First-principles data

r2SCAN predicts that the (211) surface of CeRu4P12 (Im-3) (ending in half a plane of P over P and CeRu2, from the bulk band edges) has an ionization potential of 4.4 eV. r2SCAN predicts that a Cu4CaSr3O8(1 1 1) slab (Pmmm) (SrO-terminated, with CuO, SrO, CuO and CaO beneath, from the bulk band edges) has an ionization potential of 4.0 eV. HSE06 predicts that a lithium manganese oxide(1 0 0) slab (C2/m) (Li-terminated, with 2 O beneath, from the bulk band edges) has an ionization potential of 5.7 eV. HSE06 gives the (10-11) surface of GaAl3O6 (R-3) (ending in GaO over O, from the bulk band edges) an ionization potential of 8.0 eV. r2SCAN gives a trigonal potassium hexafluorogermanate(10-10) slab (K-terminated, with F beneath, from the bulk band edges) an ionization potential of 7.8 eV. r2SCAN predicts that a SnGe3O8(0 0 1) slab (Immm) (terminated by 2 O, with SnGe3O4 beneath, from the bulk band edges) has an ionization potential of 8.0 eV. r2SCAN predicts that a calcium magnesium silicide(0 0 1) slab (Pnma) (Ca-terminated, with Si beneath, from the bulk band edges) has an ionization potential of 2.4 eV. r2SCAN gives a TiHf3O8(1 1 2) slab (I-42m) (terminated by 2 O, with O beneath, from the bulk band edges) an ionization potential of 7.7 eV. HSE06 predicts that a Sn7GeO16(1 0 0) slab (Immm) (terminated by 4 O, with Sn7GeO8 beneath, from the bulk band edges) has an ionization potential of 9.1 eV. r2SCAN+rVV10 gives a CuRb2Br2Cl2(1 1 0) slab (Cmce) (Cl-terminated, with Br beneath, from the bulk band edges) an ionization potential of 6.1 eV. r2SCAN predicts that the (10-1) surface of Y3In5S12 (P21/m) (ending in half a plane of Y over InS, from the bulk band edges) has an ionization potential of 6.1 eV. r2SCAN+rVV10 gives the (10-14) surface of Ba2TeSe (R-3m) (ending in Ba2TeSe over Ba2TeSe, from the bulk band edges) an ionization potential of 4.5 eV. HSE06 gives the (0001) surface of Bi5Ga3Cl12 (R-3c) (ending in Bi over 3 Cl, from the bulk band edges) an ionization potential of 6.8 eV. r2SCAN predicts that a rubidium auride(1 1 0) slab (Pm-3m) (RbAu-terminated, with RbAu beneath, from the bulk band edges) has an ionization potential of 3.3 eV. r2SCAN gives an Al2GaBiO6(0 0 1) slab (C2/c) (O-terminated, with O and Al beneath, from the bulk band edges) an ionization potential of 6.6 eV. HSE06 gives a BeAg2GeS4(1 1 0) slab (I-4) (terminated by a half layer of AgBe, with S beneath, from the bulk band edges) an ionization potential of 6.4 eV.